Simulation summary

Formula	Symmetry	Method	Result
Rb2MgThSe4	P2/m	r2SCAN+rVV10	Mg–Se nearest-neighbor distance 2.84 angstrom; Th–Se nearest-neighbor distance 2.88 angstrom; Rb–Se nearest-neighbor distance 3.37 angstrom
Pr5As2O10Cl	C2/m	r2SCAN	G 38.9 GPa; elastic modulus 103 GPa; Poisson ratio 0.32; ρ 5.90 g/cm^3; K 91.5 GPa; Ranganathan–Ostoja-Starzewski anisotropy index 1.6